Q: What does RPBE at r2SCAN's lattice give for a defect pair of a Ga-site vacancy and O at the P position in cubic GaP (charge state -2, C_3v symmetry) (remark: the cell may be too small)?
A: The average O–Ga bond length (3 bonds of the defect O, 64-site supercell, single k-point) is 2.019 Å.

Task: estimate the r2SCAN+rVV10//rev-vdW-DF2 result for the reaction Al(CH3)3* → Al(CH3)2* + CH3* on Al-terminated RuAl(100) precovered with 11.2 CO per nm² (supercell area of 1.07 nm²) (remark: the same calculation in rev-vdW-DF2 missed its lab check on clean surfaces' barriers; the layer rearranges into a higher form than its reference, and a lower one may exist; an adsorbed state may be short-lived; the surface itself rearranges; the path may rise further; only an estimate, as no saddle converged).
Answer: reverse barrier height, Eb,rev, from products at infinite separation on the surface 2.48 eV

Task: estimate the harmonic transition-state theory on rev-vdW-DF2 result for TaCl* → Ta* + Cl* on Si-terminated TaSi2(10-12) with 15.7 Si/nm² preadsorbed (supercell area of 1.53 nm²) (remark: this method missed its lab check on clean surfaces' barriers; an adsorbed state may be short-lived; the layer has a lower arrangement that the search missed; the surface itself rearranges; the layer rearranges into a higher form than its reference, and a lower one may exist; the layer is metastable; only an estimate, as no saddle converged).
Answer: log10(k1/s⁻¹), forward step, T = 200 °C 2.4, log10(k1/s⁻¹), forward step, T = 300 °C 4.2 and log10(k1/s⁻¹), forward step, T = 400 °C 5.4

Q: What does r2SCAN+rVV10 give for an NbOI2-type monolayer of NbOI2 (at +4% strain along the halogen-bridged axis with the other axis held, uniform polarization reversal at fixed lattice, at the transition state) (remark: not checked against measurements)?
A: The shortest Nb-O bond distance (Nb coordination number 6) is 1.84 Å, the longest Nb–O bond length (6-fold coordinated Nb) is 2.05 Å, the shortest Nb-I bond distance (Nb coordination number 6) is 2.78 Å and the longest Nb–I bond length (6-fold coordinated Nb) is 2.93 Å.